Simulation summary

compound  space group  case  functional  volume [Å³/atom]
BaCuSnSb  Cmcm  -  r²SCAN  27.5
lanthanum nickel aluminum germanide (LaNiAl4Ge2)  R-3m  -1% (0001) biaxial strain  HISS+SOC  19.0